Task: estimate the DFT-r2SCAN result for Ca4MgIn5 in P4/mmm.
Answer: λ_dip (reflectance) 510 nm and reflectivity at the bottom of the spectral dip 53 %

Task: estimate the DFT-r2SCAN result for Ti₄CSb₂P in P-3m1.
Answer: λ_dip (reflectance) 480 nm and reflectivity at the bottom of the spectral dip 43 %

Q: What does DFT-r2SCAN give for Hg₂K₂Rb₂O in C2/m?
A: The λ_dip (reflectance) is 390 nm and the reflectivity at the bottom of the spectral dip is 12 %.

Task: estimate the DFT-r2SCAN result for AlHfSc in P6₃/mmc.
Answer: λ_dip (reflectance) 430 nm and reflectivity at the bottom of the spectral dip 42 %